Computed values

At the r2SCAN+rVV10 level, amorphous 52.8SiO2-22.7Al2O3-24.5CaO (mol%) (remark: a learned potential made the glass) shows a mass density (ρ) of 2.666 g/cc, a Young's modulus E of 79.7 GPa, a mean coordination of the cations of 4.56, an average bond length of 1.896 Å and a formation energy of -3.14 eV per atom.

At the r²SCAN level, Co34P25Fe23Ta18 metallic glass (remark: a learned potential made the glass) shows a mass density (ρ) of 9.858 g/cc, an average atomic coordination of 11.7, an average bond length of 2.574 Å and a formation energy of -0.267 eV per atom.

At the r2SCAN with HSE06's shift level, amorphous Al47Ti30Hf15Si8 oxide (remark: a learned potential made the glass) shows a calculated band gap energy by the Tauc method of 4.40 eV and a refractive index at 633 nm of 1.956.

According to r²SCAN, a-Si0.81B0.19O0.377N1.019 (remark: a learned potential made the glass) has a low-frequency dielectric constant of 6.90.

According to r2SCAN with HSE06's shift, a-Ag5Sn5Se78S12 (remark: a learned potential made the glass) has a refractive index at 1550 nm of 3.170.

At the r²SCAN level, amorphous 36.1Al2O3-47.6SiO2-16.3MgO (mol%) (remark: a learned potential made the glass) shows a low-frequency dielectric constant of 7.15.

According to r2SCAN with HSE06's shift, amorphous 27.6Al2O3-50.7SiO2-21.6P2O5 (mol%) (remark: a learned potential made the glass) has a calculated band gap energy by the Tauc method of 7.11 eV and a refractive index at 633 nm of 1.494.

According to r2SCAN with HSE06's shift, a-Sb5Se60Te35 (remark: a learned potential made the glass) has a refractive index at 1550 nm of 3.595.

At the r²SCAN level, amorphous Hf85Mg10La5 oxide (remark: a learned potential made the glass) shows a low-frequency dielectric constant of 19.4.

According to r²SCAN, a-As25Se75 (remark: a learned potential made the glass) has a low-frequency dielectric constant of 9.41.

At the r2SCAN with HSE06's shift level, amorphous Zn62Ga22Hf16 oxide (remark: a learned potential made the glass) shows a refractive index at 633 nm of 1.986.

According to r2SCAN+rVV10, a-Ge25Sb14Ga6Se55 (remark: a learned potential made the glass) has a mass density (ρ) of 4.869 g/cc, a Young's modulus E of 24.4 GPa, an average atomic coordination of 2.87, an average bond length of 2.519 Å and a formation energy of -0.216 eV per atom.